DFT results

CAM-B3LYP gives Al₂Cl₂SSe in #6 an absorption edge at α = 10 μm⁻¹ of 8.267 eV, a reflectance R at λ = 589 nm of 8.027 %, a n at 589 nm of 1.791, a 589 nm extinction coefficient of 0.000, a n at 193 nm of 2.036 and a 193 nm extinction coefficient of 0.000.

DFT (LDA) gives CoFe₂Ni₄W in #123 (2/2 superlattice) an average DOS within approximately ±0.4 eV of the Fermi level of 1.010 states/eV per atom, a near-E_F spin polarization of -27.09 % and a maximum atom-resolved spin moment of 2.522 μB.

DFT (r2SCAN) predicts that SrIr2B2 in Fddd has a formation enthalpy of -0.73 eV/atom.

DFT (r2SCAN) predicts that BaCuInMg₂ in #107 (remark: doubtful: it includes the strain energy of another functional's geometry) has a formation enthalpy of -0.18 eV/atom.